Simulation summary

At the HSE06 level, defect complex of an oxygen vacancy and an added fluorine atom near the a-La2O3/a-SiO2 heterointerface (z = 2.4 Å into amorphous La2O3, with z = 0 at interface 1) (remark: one site in one model; shallow levels aren't counted; includes a wider rearrangement of the stack) shows a lowest-formation-energy charge state with the Fermi level at the valence band edge of amorphous La2O3 of 1 e and a charge state of lowest formation energy at the conduction band minimum of amorphous La2O3 of -1 e.